Computed values

Sc at the Σ11 (113)[1-10] symmetric tilt grain boundary in fcc Ir, one solute atom per 0.86 nm² | r2SCAN (remark: this method missed its lab check) | solute binding energy at the most stable site relative to a substitutional site in bulk Ir, negative if bound: -0.28 eV